DD-r2SCAN + one-dimensional multiphonon theory with HSE06 coupling run on monoclinic hafnium dioxide (P2₁/c), O vacancy defect adjacent to a Hf vacancy defect (VO–VHf), on the O site with 3 Hf neighbours at a mean 2.08 Å, net spin 0 μB at charge -2 and 1 μB at charge -3, in a metastable form at charge -3 (remark: from an extrapolated curve; such values missed their lab check badly, and real capture can be far faster) finished: direct non-radiative multiphonon capture cross-section for electrons at room temperature, defect initially in charge state -2 = 9.4e-20 cm²
HSE06 + one-dimensional multiphonon theory run on tetragonal rutile stannic oxide, Cr on the Sn site (CrSn), net spin 1 μB at charge +1 and 2 μB at charge 0 (remark: the spin is unsure; other routes probably dominate; such values missed their lab check badly, and real capture can be far faster) finished: direct non-radiative multiphonon capture cross-section for electrons at room temperature, defect initially in charge state +1 = 2.2e-24 cm², direct non-radiative multiphonon capture cross-section for electrons at 450 K, defect initially in charge state +1 = 1.6e-23 cm², direct multiphonon electron capture coefficient at room temperature for the defect in charge state +1 = 5.5e-17 cm³/s, activation energy of the electron capture cross-section near 300 K, charge state +1 = 0.11 eV, σp (direct multiphonon, 300 K, q = 0) = 1.3e-18 cm², σp (direct multiphonon, 150 K, q = 0) = 1.7e-18 cm²